DFT results

PdPt3Ge2 [Pmc21] by r2SCAN -> CIE L* 78, a* (CIELAB colour) 0.00, CIELAB yellow-blue coordinate b* 4, C* value in CIELAB color space 4
Y3Cu11 [Immm] by r2SCAN -> CIE L* 80, a* (CIELAB colour) 2, CIELAB yellow-blue coordinate b* 1, C* value in CIELAB color space 3